[r2SCAN] β-SiC: total-energy difference E − E_P3m1 = -0.08 meV per atom
[PBEsol] tetragonal Zn2SSe (P-4m2, no. 115): total-energy difference E − E_P3m1 = -5.80 meV per atom